Simulation summary

Crystal & Space group & Case & Functional & Result \\
\hline
FeNiB & Fmmm, #69 & - & GGA-PBEsol & net magnetic moment 0.56 μB per atom \\
MnRuP2 & Pmn21 & - & GGA-PBEsol & formation energy -0.67 eV per atom \\
MgCdZn2S4 & Amm2, #38 & Bi(Mg) defect, 1 in every 4 substituted & mBJ & theoretical widest gap near the Fermi level 1.557 eV; theoretical gap between filled and empty levels 1.129 eV \\
ordered Hf0.5Zr0.5O2 & I41/a, #88 & neutral V(Hf) defect, 24-site supercell & GGA-PBE & mean outward shift of the defect site's first shell of neighbours 0.268 Å; largest shift of a host atom 0.357 Å \\